Calculated properties

r²SCAN gives a (100)-oriented surface of cesium strontium bromide (CsSrBr₃) [Pnma] a specific surface energy of 0.24 J/m2. r²SCAN predicts that a (211)-oriented surface of barium ferrate(VI) (BaFeO₄) [Pnma] has a specific surface energy of 0.44 J/m2. r²SCAN predicts that the (11-20) surface of TiSn2 [P6222] has a specific surface energy of 1.00 J/m2. r²SCAN gives a (010)-oriented surface of erbium zinc nitride Er₃ZnN [Pnma] a specific surface energy of 1.37 J/m2. PBEsol predicts that a (01-11)-oriented surface of calcium copper aluminum silicide Ca₂CuAl₂Si₃ [P3m1] has a specific surface energy of 0.93 J/m2. r²SCAN predicts that a (001)-oriented surface of TiTaBi intermetallic [P4/nmm] has a specific surface energy of 0.10 J/m2. r²SCAN predicts that a (10-11)-oriented surface of indium niobium oxide InNbO₃ [R3m] has a specific surface energy of 0.40 J/m2. r2SCAN+U+rVV10 predicts that a (211)-oriented surface of bismuth copper oxide BiCu₂O₄ [I4₁/a] (remark: may be polar) has a specific surface energy of 1.12 J/m2.